Calculations on IrTbSi in Pnma, orthorhombic with DFT (r2SCAN) yield an absorption of a small sphere in water (400 to 700 nm) of 12 μm²/μm³ and an absorption of a small sphere in water (700 to 1350 nm) of 5.5 μm²/μm³.

With DFT (r2SCAN), we obtain for Y2Ni2Rh5Zn in P4/mbm an absorption of a small sphere in water (400 to 700 nm) of 17 μm²/μm³ and an absorption of a small sphere in water (700 to 1350 nm) of 3.4 μm²/μm³.

Calculations on BaRh6Ga12 in R-3m with DFT (r2SCAN) yield an absorption of a small sphere in water (400 to 700 nm) of 16 μm²/μm³ and an absorption of a small sphere in water (700 to 1350 nm) of 5.9 μm²/μm³.

Calculations on SnRhY in Pnma, orthorhombic with DFT (r2SCAN) yield an absorption of a small sphere in water (400 to 700 nm) of 17 μm²/μm³ and an absorption of a small sphere in water (700 to 1350 nm) of 7.2 μm²/μm³.

With DFT (r2SCAN), we obtain for FeP₃ in Im3̄, cubic an absorption of a small sphere in water (400 to 700 nm) of 4.7 μm²/μm³ and an absorption of a small sphere in water (700 to 1350 nm) of 4.5 μm²/μm³.

With DFT (r2SCAN), we obtain for IrFe₅ in Cmmm, orthorhombic an absorption of a small sphere in water (400 to 700 nm) of 14 μm²/μm³ and an absorption of a small sphere in water (700 to 1350 nm) of 5.1 μm²/μm³.

Calculations on PdGeBi in C2/m with DFT (r2SCAN) yield an absorption of a small sphere in water (400 to 700 nm) of 14 μm²/μm³ and an absorption of a small sphere in water (700 to 1350 nm) of 4.1 μm²/μm³.

With DFT (r2SCAN), we obtain for Ru₂Y₃Ca in P4/mmm, tetragonal an absorption of a small sphere in water (400 to 700 nm) of 23 μm²/μm³ and an absorption of a small sphere in water (700 to 1350 nm) of 6.8 μm²/μm³.

Calculations on Hf3Rh2Pd2 in C2/m with DFT (r2SCAN) yield an absorption of a small sphere in water (400 to 700 nm) of 12 μm²/μm³ and an absorption of a small sphere in water (700 to 1350 nm) of 5.4 μm²/μm³.

With DFT (r2SCAN), we obtain for AlCu₆Hf in Pmm2, orthorhombic an absorption of a small sphere in water (400 to 700 nm) of 14 μm²/μm³ and an absorption of a small sphere in water (700 to 1350 nm) of 4.6 μm²/μm³.

Calculations on CsCl-type HgMg with DFT (r2SCAN) yield an absorption of a small sphere in water (400 to 700 nm) of 15 μm²/μm³ and an absorption of a small sphere in water (700 to 1350 nm) of 0.59 μm²/μm³.

Calculations on Sr2Pd2Ag3 in C2/m with DFT (r2SCAN) yield an absorption of a small sphere in water (400 to 700 nm) of 28 μm²/μm³ and an absorption of a small sphere in water (700 to 1350 nm) of 8.2 μm²/μm³.

Calculations on La₄AsS₃ in I4/mmm, tetragonal with r²SCAN+rVV10 yield an absorption of a small sphere in water (400 to 700 nm) of 17 μm²/μm³ and an absorption of a small sphere in water (700 to 1350 nm) of 30 μm²/μm³.

With DFT (r2SCAN), we obtain for CuTiSi in Pnma, orthorhombic an absorption of a small sphere in water (400 to 700 nm) of 14 μm²/μm³ and an absorption of a small sphere in water (700 to 1350 nm) of 4.6 μm²/μm³.

With DFT (r2SCAN), we obtain for SnIr₅Mg₂Si₂ in P4/mbm, tetragonal an absorption of a small sphere in water (400 to 700 nm) of 19 μm²/μm³ and an absorption of a small sphere in water (700 to 1350 nm) of 5.2 μm²/μm³.

Calculations on Zn₃RuSc₂ in R3̄m, rhombohedral with DFT (r2SCAN) yield an absorption of a small sphere in water (400 to 700 nm) of 15 μm²/μm³ and an absorption of a small sphere in water (700 to 1350 nm) of 6.2 μm²/μm³.

Calculations on NbTi₅C₃ in C2/m, monoclinic with DFT (r2SCAN) yield an absorption of a small sphere in water (400 to 700 nm) of 13 μm²/μm³ and an absorption of a small sphere in water (700 to 1350 nm) of 6.6 μm²/μm³.

With DFT (r2SCAN), we obtain for CdNi₄Dy in F4̄3m, cubic an absorption of a small sphere in water (400 to 700 nm) of 21 μm²/μm³ and an absorption of a small sphere in water (700 to 1350 nm) of 3.9 μm²/μm³.

Calculations on Pd₂MgSb in P6₃/mmc, hexagonal with DFT (r2SCAN) yield an absorption of a small sphere in water (400 to 700 nm) of 17 μm²/μm³ and an absorption of a small sphere in water (700 to 1350 nm) of 7.8 μm²/μm³.

Calculations on Cu₃Si in P6₃/mmc, hexagonal with DFT (r2SCAN) yield an absorption of a small sphere in water (400 to 700 nm) of 15 μm²/μm³ and an absorption of a small sphere in water (700 to 1350 nm) of 8.2 μm²/μm³.

Calculations on ZnBaSb₂ in I4/mmm, tetragonal with r²SCAN+rVV10 yield an absorption of a small sphere in water (400 to 700 nm) of 8.5 μm²/μm³ and an absorption of a small sphere in water (700 to 1350 nm) of 11 μm²/μm³.

With DFT (r2SCAN), we obtain for Ga₃InZn₂ in C2/m, monoclinic an absorption of a small sphere in water (400 to 700 nm) of 7.0 μm²/μm³ and an absorption of a small sphere in water (700 to 1350 nm) of 2.1 μm²/μm³.

With DFT (r2SCAN), we obtain for AgRh₃Y₄ in P4/mmm, tetragonal an absorption of a small sphere in water (400 to 700 nm) of 26 μm²/μm³ and an absorption of a small sphere in water (700 to 1350 nm) of 6.1 μm²/μm³.

Calculations on IrCa₂Si in Amm2, orthorhombic with DFT (r2SCAN) yield an absorption of a small sphere in water (400 to 700 nm) of 18 μm²/μm³ and an absorption of a small sphere in water (700 to 1350 nm) of 5.5 μm²/μm³.

With DFT (r2SCAN), we obtain for Ir₂RhYB in P4/mmm, tetragonal an absorption of a small sphere in water (400 to 700 nm) of 10 μm²/μm³ and an absorption of a small sphere in water (700 to 1350 nm) of 4.5 μm²/μm³.

With DFT (r2SCAN), we obtain for PrRu4P12 in Im-3 an absorption of a small sphere in water (400 to 700 nm) of 5.2 μm²/μm³ and an absorption of a small sphere in water (700 to 1350 nm) of 1.6 μm²/μm³.

With DFT (r2SCAN), we obtain for Y2PdSi3 in Fmmm an absorption of a small sphere in water (400 to 700 nm) of 13 μm²/μm³ and an absorption of a small sphere in water (700 to 1350 nm) of 6.1 μm²/μm³.

With DFT (r2SCAN), we obtain for InPdBa in Pbcm, orthorhombic an absorption of a small sphere in water (400 to 700 nm) of 24 μm²/μm³ and an absorption of a small sphere in water (700 to 1350 nm) of 4.5 μm²/μm³.

With DFT (r2SCAN), we obtain for Ru₂AcB₂ in Fddd, orthorhombic an absorption of a small sphere in water (400 to 700 nm) of 13 μm²/μm³ and an absorption of a small sphere in water (700 to 1350 nm) of 5.4 μm²/μm³.

With DFT (r2SCAN), we obtain for Sn₅Nb₆La in R3̄m, rhombohedral an absorption of a small sphere in water (400 to 700 nm) of 12 μm²/μm³ and an absorption of a small sphere in water (700 to 1350 nm) of 4.9 μm²/μm³.

With DFT (r2SCAN), we obtain for Mg3Rh2Pt in Cmmm an absorption of a small sphere in water (400 to 700 nm) of 23 μm²/μm³ and an absorption of a small sphere in water (700 to 1350 nm) of 5.6 μm²/μm³.

Calculations on LiNdGe in P-62m with DFT (r2SCAN) yield an absorption of a small sphere in water (400 to 700 nm) of 14 μm²/μm³ and an absorption of a small sphere in water (700 to 1350 nm) of 3.2 μm²/μm³.